First-principles data

1. a-Al₂O₃ with an OH site density of 7.2 sites/nm², reaction O-H* + PH3 → O-PH2* + H2, 1.11 nm² supercell: rev-vdW-DF2//r2SCAN+rVV10 (remark: not checked against measurements; one patch of a glass that a learned potential made; other bonds change too; the slab has a lower form) reaction energy with the products still adsorbed, referenced to the separated reactants -0.14 eV, net reaction energy with reactants and products at infinite separation -0.07 eV, by-product desorption energy 0.07 eV
2. gas-phase reaction Hf(CH3CH(CH3)O)4 + SiH3OH → Hf(CH3CH(CH3)O)3(OSiH3) + CH3CH(CH3)OH, second reactant: a molecular model of a lone silanol, in its smallest model; surface modeled: silica: ωB97X-D3(BJ) d(Hf–O) of the new bond in the first product 1.97 angstrom, Mayer bond order of the new Hf-O bond in the first product 0.90, Hirshfeld partial charge on the Hf atom of the first product 0.88 e, length of the newly formed H–O bond in the second product 0.96 angstrom, MBO of the newly formed H–O bond in product 2 0.98
3. *AlHCl → *AlH + *Cl on the Al/Sc-terminated Al₃Sc(111) facet: RPBE//rev-vdW-DF2 activation energy from the adsorbed reactant 0.35 eV
4. gas-phase ion-pair formation e⁻ + YCl2(OEt) → YCl(OEt)⁺ + Cl⁻ + e⁻: CCSD(T)//ωB97X-D3(BJ) (remark: not checked against measurements) thermodynamic threshold energy at 0 K 7.74 eV